Simulation summary

NiTixMn1−xO3 (x = 0.5) (R-3, #148), random-alloy phase; r2SCAN+U; volume 9.8 Å³ per atom
zinc-blende AsB, Li_i, growth conditions giving the lowest defect formation energy; r2SCAN with HSE06 band edges; formation energy with Fermi level at valence band top (charge +1) 1.43 eV; formation energy with Fermi level at valence band top (charge 0) 3.21 eV
NdRhSi2 (Cmcm, #63), (010)-oriented surface, half a layer of Si termination above Si; DFT (r2SCAN); work function 5.30 eV
zircon-type HfO4Si, V_Hf-H_i; PBE0 (remark: v_Hf(-4) may not be converged); binding energy (positive if they attract) (v_Hf(-4) + H_i(+1) → v_Hf–H_i(-3)) 3.15 eV
Ruddlesden–Popper O10Sr4V3, (001)-oriented surface, O termination above Sr; DFT (r2SCAN); moment within spheres of topmost atoms (V) 0.82 μB
α-FeP4 (P21/c, #14), O_P, on the 4e position, fractional coordinates 0.35, 0.11, 0.15; r2SCAN with HSE06 band edges; zero phonon line (hole capture at charge 0) 1.10 eV; relaxation energy (hole capture at charge 0) 0.11 eV; mean phonon energy (hole capture at charge 0) 40 meV; lower bound on the Huang Rhys factor (hole capture at charge 0) 2.6; classical barrier to nonradiative capture (hole capture at charge 0) 2.33 eV; emission peak if radiative (hole capture at charge 0) 1.00 eV
chalcopyrite CdSb2Si, Li_Cd; r2SCAN+rVV10 with HSE06 band edges; transition level above valence band (0/-1) 0.01 eV; transition level below conduction band (0/-1) 0.93 eV
Sc2Te (Pnma, #62), (100)-oriented surface, Te termination above Sc; DFT (r2SCAN); outer atoms move out from slab middle (Te) 0.05 Å
O4Y2Zn (C2/m, #12), V_O, Wyckoff 4i, at 0.08 0 0.65 in direct coordinates; r2SCAN with HSE06 band edges (remark: further charges may be stable); emission width at 300 K (hole capture at charge +1) 0.66 eV
FFeO3Te (P21/c, #14), (011)-oriented surface, F termination above F and TeO, from the bulk band edges; hybrid DFT (HSE06); ionization potential 8.77 eV
Sr4RhTaO8 (Cmmm), F on O's site, site 4i at 0 0.16 0; r2SCAN with HSE06 band edges; unpaired electrons (charge +1) 0.00; unpaired electrons (charge 0) 1; unpaired electrons (charge -1) 0.00
Ga3AlP4 (P-43m), neutral Al vacancy, Al-rich; DFT (r2SCAN); defect formation energy 5.37 eV
alpha-quartz O2Si (P3221, #154), S_O-H_i; hybrid DFT (HSE06); metastable transition level above valence band (+1/0) 5.83 eV; metastable transition level below conduction band (+1/0) 1.95 eV; metastable transition level above valence band (0/-1) 4.22 eV; metastable transition level below conduction band (0/-1) 3.56 eV
Ca3Ga4Ge2 (C2/m, #12), (001)-oriented surface, Ga termination above Ca; DFT (r2SCAN); work function 3.77 eV
Cu4S16Ti7 (R3m, #160), (10-14)-oriented surface, Cu termination above Ti4S8 and, on the other side, CuTi3S8 termination above 2 Cu; DFT (r2SCAN); mean surface energy 0.42 J/m²; mean tensile surface stress averaged over directions 1.0 N/m
Y2Rh2CuSi3 (Amm2), (011) surface, ending in half a plane of Y over Rh, Si and Cu; DFT (r2SCAN); work function 3.66 eV
HfW2O8 (P213), (110) surface, ending in O (out of Hf2W2O5) over O, W, O, O, 2 O, O, Hf2W2O4 (out of Hf2W2O5) and O, from the bulk band edges; hybrid DFT (HSE06); electron affinity 4.54 eV
O3PbZr (Pbam, #55), Pb_i; r2SCAN with HSE06 band edges; unpaired electrons (charge +4) 0.00; unpaired electrons (charge +2) 0.00; unpaired electrons (charge 0) 0.00; unpaired electrons (charge -1) 1; unpaired electrons (charge -2) 0.00; unpaired electrons (charge -4) 0.00
ZnSeO3·H2O (P21/c, #14); r2SCAN+rVV10; volume 10.8 Å³ per atom
A-La2O3, N_O-N_O; hybrid DFT (HSE06) (remark: a level of N_O–N_O may be missing); metastable transition level above valence band (+6/+5) 1.48 eV; metastable transition level below conduction band (+6/+5) 3.83 eV; metastable transition level above valence band (+2/+1) 3.09 eV; metastable transition level below conduction band (+2/+1) 2.21 eV; metastable transition level above valence band (+1/0) 3.21 eV; metastable transition level below conduction band (+1/0) 2.10 eV
Ca2GePd6 (C2/m, #12), (110)-oriented surface, Pd termination above Ca; DFT (r2SCAN); outer atoms move out from slab middle (Pd) -0.13 Å
YTixAl1−xO3 (x = 0.875) (Pnma, #62), random-alloy phase; r2SCAN+U; volume 11.5 Å³ per atom
ordered Mg0.5Zn0.5O (Pmc21, #26), V_Mg; r2SCAN with HSE06 band edges; zero phonon line (electron capture at charge -1) 1.58 eV; relaxation energy (electron capture at charge -1) 0.75 eV; mean phonon energy (electron capture at charge -1) 57 meV; lower bound on the Huang Rhys factor (electron capture at charge -1) 13.3; classical barrier to nonradiative capture (electron capture at charge -1) 0.23 eV; emission peak if radiative (electron capture at charge -1) 0.83 eV
AlBaGaTe4 (P4/nbm, #125), N_Te, growth conditions giving the lowest defect formation energy; r2SCAN+rVV10 with HSE06 band edges (remark: further charges may be stable); formation energy with Fermi level in mid gap 3.73 eV
Mo2NdO8Rb (Pbcn, #60), Mg_Nd, growth conditions giving the lowest defect formation energy; r2SCAN with HSE06 band edges; formation energy with Fermi level at valence band top (charge +1) 1.69 eV; formation energy with Fermi level at valence band top (charge 0) 1.88 eV; formation energy with Fermi level at valence band top (charge -1) 3.45 eV
hexagonal Ge2Sb2Te5, V_Te, 2d (1/3, 2/3, z) with z = 0.41, growth limit where the defect's ΔHf is lowest; r2SCAN+rVV10 with HSE06 band edges (remark: further charges may be stable); formation energy with Fermi level at valence band top (charge +2) 0.92 eV; formation energy with Fermi level at valence band top (charge +1) 1.22 eV; formation energy with Fermi level at valence band top (charge 0) 1.11 eV
S3Sb2 (C2/m, #12), Al_Sb, Wyckoff 4i, at 0.25 0 0.68 in direct coordinates; hybrid DFT (HSE06) (remark: further charges may be stable); transition level above valence band (0/-2) 1.23 eV; transition level below conduction band (0/-2) 0.53 eV
Au2BaO8Sr4 (I4/mmm, #139), H_i, growth conditions giving the lowest defect formation energy; r2SCAN with HSE06 band edges; formation energy with Fermi level in mid gap 1.10 eV
ordered SrSe0.2S0.8 (C2/m, #12), S_i; hybrid DFT (HSE06) (remark: further charges may be stable); transition level above valence band (+2/0) 0.20 eV; transition level below conduction band (+2/0) 3.09 eV; transition level above valence band (0/-2) 3.07 eV; transition level below conduction band (0/-2) 0.22 eV
θ-Al2O3 (C2/m), interstitial H; hybrid DFT (HSE06); transition level above valence band (+1/-1) 4.34 eV; transition level below conduction band (+1/-1) 2.23 eV
CuGa4InSe8 (P-42m, #111), (001)-oriented surface, half a layer of Cu termination above 2 Se, from the bulk band edges; r2SCAN+rVV10; ionization potential 5.31 eV
ordered Sn0.25Ge0.75O2 (Immm, #71), Al_Ge, 4f site at (0.25, 0.5, 0); r2SCAN with HSE06 band edges (remark: further charges may be stable); zero phonon line (electron capture at charge 0) 2.41 eV; relaxation energy (electron capture at charge 0) 1.11 eV; mean phonon energy (electron capture at charge 0) 62 meV; lower bound on the Huang Rhys factor (electron capture at charge 0) 18.0; classical barrier to nonradiative capture (electron capture at charge 0) 0.38 eV; emission peak if radiative (electron capture at charge 0) 1.30 eV